Calculated properties

Cs₂MnO₄ (cesium manganate) in Cmc2₁ was studied in r²SCAN+U (remark: the magnetic order is undecided), where its largest atomic magnetic moment equals 0.83 μ_B, its μ0M equals 0.08 T and its ferromagnetic stabilization energy relative to the lowest competing magnetic order equals 0.0 meV per magnetic atom.

Mn₂La₂Si₂N in C2/m was studied in r²SCAN, where its largest atomic magnetic moment equals 3.02 μ_B, its μ0M equals 0.00 T, its abs(P(EF)) equals 0.0 % and its ferromagnetic stabilization energy relative to the lowest competing magnetic order equals -138 meV per magnetic atom.

ULiI₆ in C2 was studied in r²SCAN+rVV10, where its largest atomic magnetic moment equals 1.43 μ_B, its μ0M equals 0.00 T and its ferromagnetic stabilization energy relative to the lowest competing magnetic order equals -3 meV per magnetic atom.

IrSm in Pm3̄m was studied in r²SCAN (remark: 4f moments left out; the magnetic order is undecided), where its largest atomic magnetic moment equals 0.28 μ_B, its μ0M equals 0.00 T, its abs(P(EF)) equals 0.0 % and its ferromagnetic stabilization energy relative to the lowest competing magnetic order equals -3.3 meV per magnetic atom.